Calculated properties

ScAlN2 [P3m1], C substituting for N (next to 3 Al and 1 Sc), 1 in 18 by DFT (PBE) => lattice constant a 3.361 Å, lattice constant c 5.178 Å, mean distance from the doped site to its 4 nearest neighbours 2.099 Å, change in volume per atom 0.645 %
ordered InAs<sub>0.25</sub>P<sub>0.75</sub> [Cm] by GFN1-xTB (tight binding) => bulk modulus 64 GPa